Y4C2O (Imma) was studied in r2SCAN, where its bulk modulus equals 101 GPa.
TaV14Mo (Cmmm) was studied in r2SCAN, where its field gradient Vzz (Ta) equals -3.06 ×10²¹ V/m², its field gradient's asymmetry (Ta) equals 0.81, its quadrupole coupling size (Ta) equals 235 MHz, its highest NQR line (Ta) equals 46.8 MHz, its field gradient Vzz (Mo) equals 1.47 ×10²¹ V/m² and its field gradient's asymmetry (Mo) equals 0.75.
MgAg6 (R-3m) was studied in r2SCAN, where its reflectance (450 nm) equals 91 %, its reflectance (550 nm) equals 96 %, its reflectance (633 nm) equals 96 % and its reflectance (650 nm) equals 96 %.
Within r2SCAN shifted to the HSE06 gap, Rb4ZnH6 (Cm) is found to have an onset of direct absorption at 1 per μm of 4.20 eV, a computed onset above band gap of 0.09 eV, an onset of direct absorption at 10 per μm of 4.37 eV, a direct absorption at 589 nm of 0.00 per μm and an efficiency of an ideal solar cell 0.5 μm thick by direct absorption of 0.0 %.